Simulation summary

r2SCAN gives EuDy2S4 (Pnma) a largest spin moment within a sphere without the 4f moments of Dy of 6.84 μB and a best other order less best altermagnet of -0.4 meV per magnetic atom.